DFT results

orthorhombic Ag₂Au (Immm) | PET-OMat-S (machine-learned potential) | E_form -0.1 eV per atom
cubic NiPd₃Si₈ (Pm3̄m) | r²SCAN+rVV10 (remark: doubtful: it includes the strain energy of another functional's geometry) | E_form -0.2 eV per atom
monoclinic MgZn₂CdTe₄ (Pm) | PET-OMat-S (machine-learned potential) | E_form -0.6 eV per atom
monoclinic CsRb₃Pb₄Br₁₂ (Pm) | r²SCAN-L (remark: doubtful: it includes the strain energy of another functional's geometry) | E_form -1.6 eV per atom